Computed values

| Crystal | Case | Method | Remark | Saddle-point distance R(H···O) of the bond formed in the reaction [Å] | Saddle-point distance R(Al···O) of the bond formed in the reaction [Å] | TS bond length of the scissile O-H bond [Å] | Transition-state Al-O bond length, shorter of the two bonds broken [Å] | Transition-state Al-O bond length, longer of the two bonds broken [Å] | Lower bound for the imaginary frequency ν‡ at the saddle point [cm-1] |
|---|---|---|---|---|---|---|---|---|---|
| hydroxylated α-Al2O3(0001), with 15.3 bridging OH per nm² | reaction O-H* + Al(acac)3 → O-Al(acac)2* + Hacac (first ligand exchange), 1.37 nm² cell | r2SCAN+rVV10 | crowded by its periodic images; other bonds change too | 1.18 | 1.87 | 1.28 | 1.90 | 3.79 | 547 |